{"compound": "Au2CuBiO4", "space_group": "P1", "method": "HSE06 hybrid DFT", "theoretical VBM–CBM gap [eV]": 1.0}